First-principles data

Compound & Space group & System & Theory & Remark & Result \\
\hline
SiH₃OC(CH₃)(CHC(CH₃)(O)) adsorbed on the Pt(111) surface & - & - & rev-vdW-DF2 & a lower, chelated state may have been missed & minimum adsorbate–surface O–Pt distance 2.23 Å; minimum adsorbate–surface C–Pt distance 2.20 Å; minimum adsorbate–surface H–Pt distance 1.94 Å; d_max(C-C) within the adsorbate 1.50 Å; longest C-O bond length in the adsorbate 1.33 Å; O–Si bond length in the adsorbate 1.71 Å \\
the gas-phase ion-pair formation e⁻ + TiF4(py) → TiF4⁻ + pyridine⁺ + e⁻ & - & py: pyridine & PBE0-D3(BJ)//ωB97X-D3(BJ) & not checked against measurements & thermodynamic threshold (T = 0 K) 8.20 eV \\
amorphous gallium-zinc oxide (1:1 Ga:Zn) & - & Zn atom (neighbours O at 1.95, 1.95 and 2.05 Å; nearest metal Ga at 2.64 Å; 4.6 Å from the defect) at an O vacancy holding one H (charge 0; as H on metal; the missing O was bonded to 2 Ga and 2 Zn; nearest metals Zn at 1.9 Å, Zn at 2.0 Å, Ga at 2.4 Å, Ga at 2.4 Å and Zn at 3.1 Å) & LAK on r2SCAN geometries & not checked against measurements; a learned potential made the glass; the isotropic part lacks core polarization; this form is never the stable one in HSE06 & ⁶⁷Zn isotropic hyperfine parameter A_iso 185 MHz; ⁶⁷Zn hyperfine tensor eigenvalue closest to zero 176 MHz; zinc-67 principal hyperfine parameter A of intermediate magnitude 176 MHz; ⁶⁷Zn hyperfine coupling Azz (largest-magnitude principal value) 204 MHz \\
α-quartz SiO₂ & - & O–H defect pair (Oᵢ–Hᵢ), charge 0, spin 1/2, about C1 symmetry, nucleus: Si with 4 O at 1.60 to 1.64 Å, 2.68 Å from the atom with the most spin & r2SCAN on HSE06 geometries & the isotropic part lacks core polarization & isotropic hyperfine constant a(²⁹Si) 6.06 MHz; anisotropic ²⁹Si hyperfine constant b (A∥ = a + 2b) -0.84 MHz \\
Ru & #225 & under [100] uniaxial tensile stress & DFT-r2SCAN & past the first instability in r2SCAN & σ_true (tension, ε = 22.5%) 49.3 GPa; σ_true (tension, ε = 25%) 49.1 GPa; σ_true (tension, ε = 27.5%) 48.6 GPa; σ_true (tension, ε = 30%) 47.9 GPa \\
interstitial H in amorphous In-Ga oxide (In:Ga = 1:5) & - & mean over sites & DFT-r2SCAN & a learned potential made the glass; not checked against measurements & minimum activation energy for a single proton jump to another O, charge state +1 0.76 eV \\
gas-phase reaction IrI3 + NH3 → IrI2(NH2) + HI & - & - & transition-state theory on CCSD(T)//PBE0-D3(BJ) & not checked against measurements; a ground state's spin is unsure; the program warned about an electronic state; the products need a change of spin; the barrier from the reactants' complex may be much higher & log10(k_obs/s⁻¹) under pseudo-first-order conditions, 100 Pa co-reactant, 200 °C 1.6; log10(k_obs/s⁻¹) under pseudo-first-order conditions, 100 Pa co-reactant, 300 °C 1.8; log10(k_obs/s⁻¹) under pseudo-first-order conditions, 100 Pa co-reactant, 400 °C 2.0 \\
gas-phase reaction SiH3OC(CF3)(CHC(CF3)(O)) → Hhfac + SiH2 & - & Hhfac: hexafluoroacetylacetone (enol) & r2SCAN-D4//PBE0-D3(BJ) & not checked against measurements & 298 K enthalpy of reaction 287.1 kJ/mol \\
H₃O⁺-mediated hydrolysis of the Si–N bond of the SiO_xN_y model cluster Si(OSiH₃)₂(NH₂)-NHSiH₃ in water & - & plus 3 explicit H2O, etchant conc. 1 M, proceeding associatively & r2SCAN-D4/SMD//B3LYP-D4 & this method missed its lab check & ΔG of the reactant complex vs. separated reactants (25 °C) 1.4 kJ/mol; ΔG_TS1 relative to the sum of the isolated reactants (Si–O bond making, T = 25 °C) 25.5 kJ/mol; free energy of intermediate 1 (adduct) at 25 °C with respect to the separated reactants -0.8 kJ/mol; ΔG(separated reactants → adduct Int2) at 25 °C 7.3 kJ/mol; ΔG(separated reactants → H-transfer TS3) at 25 °C 6.7 kJ/mol; free energy of adduct intermediate IM3 with respect to the isolated reactants at 25 °C -28.3 kJ/mol \\
WBr₅ adspecies on the Si termination of tetragonal WSi₂(112) & - & - & rev-vdW-DF2 & - & minimum adsorbate–surface W–Si distance 2.48 Å; shortest tungsten-tungsten bond from adsorbate to surface 3.27 Å; minimum adsorbate–surface Br–Si distance 2.36 Å; longest W-Br bond length in the adsorbate 2.77 Å \\
gaseous CH2Cl⁺ & - & singlet, cation of: chloromethyl radical & ωB97X-D3(BJ) & - & Hirshfeld charge on C 0.27 e; Hirshfeld charge on each H atom 0.16 e; Hirshfeld charge on Cl 0.42 e \\
exchange reaction GaF₃(g) + AlH₃(g) → GaHF₂(g) + AlH₂F(g) & - & - & transition-state theory with Eckart tunneling on PW6B95-D3(BJ)//ωB97X-D3(BJ) & not checked against measurements; in ωB97M-V at 300 °C it's limited by collisions, so only an upper bound; overstated, as the saddle lies below the reactants; the pair may be trapped as a complex & log10 rate constant (cm3 molecule-1 s-1, 100 °C, high-P limit) -9.3; log10 rate constant (cm3 molecule-1 s-1, 200 °C, high-P limit) -9.3; log10 rate constant (cm3 molecule-1 s-1, 300 °C, high-P limit) -9.3; log10 rate constant (cm3 molecule-1 s-1, 400 °C, high-P limit) -9.2 \\
bare Mo(110) versus AlN(0001), with NH2 on three in four of the top Al atoms and NH3 on the rest & - & initial uptake of MoCl5 after the inhibitor acetylacetone (enol) (100 Pa; a full layer wherever it stays), precursor at 10 Pa & transition-state theory on r2SCAN+rVV10 (no better than guessing on published processes) & this method missed its lab check on sticking probabilities; first steps on ideal surfaces, not a film's selectivity; this approach missed its lab check on selectivity; uptake on AlN may be too low; uptake on Mo(110) is rough & log10(R_Mo(110)/R_AlN) for uptake at 250 °C 3.2 \\
Si(111), with one H on each top Si atom & - & etch step (*Si)2Si(OH)2 + H2O(g) + H2O(g) → (*Si)Si(OH)3 + *SiH + H2O(g) (H2O breaking the Si-Si back bond, with a second H2O as the proton's relay; once the site has reacted with 1 H2O), 1.15 nm² cell & HSE06-D3(BJ)//r2SCAN+rVV10 & r2SCAN+rVV10 missed its lab check on barriers; a higher saddle may lie on the way; other bonds change too & energy barrier referenced to an intermediate 1.64 eV; ETS relative to the separated reactants 0.53 eV; reverse barrier from an intermediate 1.44 eV \\
reaction TiCpCl3* → Ti(cyclo[CCHCHCHCH])Cl3* + H* on Al-terminated Al3Ti(110) & - & - & optB88-vdW//rev-vdW-DF2 & the same calculation in rev-vdW-DF2 missed its lab check & Ea from the adsorbed reactant 1.14 eV; transition-state energy relative to the gas-phase reactant 0.07 eV \\
HfZrO4 & Pc & vacancy of Zr, net spin 0 μB at charge -2 and 1 μB at charge -3, in a metastable form at charge -2 & DFT-r2SCAN & one charge is never the lowest (negative U) & configuration coordinate displacement ΔQ for the -2/-3 transition 4.71 amu^½ Å; maximum displacement of any atom between the q = -2 and q = -3 geometries 0.44 Å \\
a free-standing (100) film of 8 cation layers cut from tetragonal (P42/nmc) ZrO2 & - & indexed on a 3.6 × 3.6 × 5.2 Å cell, with 1 NH3 taken up on each face per 37 Å² cell & r2SCAN on r2SCAN+rVV10 geometries & not checked against measurements; it may have no barrier to the lower form; rough, as the bare film leaves this phase; only metastable & average adsorption energy E_ads per NH₃ molecule, referenced to the clean slab (negative if favourable) -0.584 eV \\
amorphous phase of In-Ga-Zn-O with 5:1:6 cation stoichiometry & - & Zn atom (neighbours O at 1.95, 1.99, 2.04 and 2.44 Å; nearest metal Zn at 2.97 Å; 1.84 Å from the defect) at an O vacancy (charge +1; the missing O was bonded to 4 Zn; nearest metals Zn at 1.8 Å, Zn at 1.8 Å, Zn at 1.9 Å, Zn at 2.1 Å and Ga at 3.4 Å) & HSE06 on r2SCAN geometries & not checked against measurements; a learned potential made the glass; it may ionize in a larger cell; the isotropic part lacks core polarization; this form is never the stable one in HSE06 & ⁶⁷Zn isotropic hyperfine parameter A_iso 150 MHz; ⁶⁷Zn hyperfine tensor eigenvalue closest to zero 143 MHz; zinc-67 principal hyperfine parameter A of intermediate magnitude 144 MHz; ⁶⁷Zn hyperfine coupling Azz (largest-magnitude principal value) 164 MHz \\
monoclinic HfO₂ & - & vacancy–Zr defect pair (V_O–Zr_Hf), O site in a shell of 4 Hf, mean radius 2.20 Å, charge states -1 and -2 with net moments of 1 μB and 0 μB respectively & DFT-r2SCAN & the spin is unsure; one charge would lose its carrier to a band; the host also self-traps holes; such values missed their lab check & emission FWHM at 0 K for hole capture in charge state -2 0.43 eV \\
N₂O on pristine rutile-type SnO₂(110) & - & not dissociated, surface concentration 0.78E14 cm-2 & r2SCAN+rVV10 & - & shortest N-Sn bond length between adsorbate and surface 2.44 Å; largest-magnitude change in N-O bond length on adsorption (signed) -0.020 Å; largest change in N-N bond length on adsorption 0.003 Å \\
bare Ru(0001) against SiOCH (modelled by methylated amorphous SiO₂ with 2.8 Si-CH₃ and 1.4 OH per nm²) & - & initial uptake of bis(ethylcyclopentadienyl)ruthenium after the inhibitor trimethylamine (100 Pa; a layer with a one-molecule gap in each cell wherever it stays), precursor pressure at the surface 10 Pa & transition-state theory on rev-vdW-DF2//r2SCAN+rVV10 (no better than guessing on published processes) & this method missed its lab check on sticking probabilities; first steps on ideal surfaces, not a film's selectivity; one patch of a glass that a learned potential made; the slab may have a lower form; this approach missed its lab check on selectivity; uptake on Ru(0001) may be too high; uptake on SiOCH may be too high & log10(R_Ru(0001)/R_SiOCH) for uptake at 250 °C 17.3; log10(R_Ru(0001)/R_SiOCH) for uptake at 350 °C 14.0 \\
HBr adsorbed on fluorinated anatase TiO2(101), with 5.2 terminal F and 5.2 bridging F per nm² & - & coverage 0.86 per nm², intact & r2SCAN+rVV10 & - & shortest hydrogen bond donated by the adsorbate's Br-H group, H···F distance 2.15 Å; largest-magnitude change in Br-H bond length on adsorption (signed) 0.003 Å \\
Si impurity at the bcc Mo Σ5 (210)[001] symmetric tilt GB & - & occupying Mo lattice sites, 1.13 solutes per nm² & r2SCAN + Landauer transport & this method missed its lab check on pure metals' clean boundaries; may not be converged & ΔRA relative to the clean boundary 0.006 fΩ m²; areal resistance 0.951 fΩ m²; average probability of electron reflection 53.6 %; Landauer conductance per unit cross-sectional area 0.5628 ×10¹⁵ S/m² \\
bilayer HfSe₂ in antiparallel alignment as it slides from the AbC AcB to the AbC BaC configuration & - & 4 GPa out-of-plane compression, bottom-to-top site notation, anions capitalized & DFT (LDA) & the same calculation in r2SCAN+rVV10 missed its lab check & width of a shear stacking boundary according to the Frenkel-Kontorova model 2.68 nm \\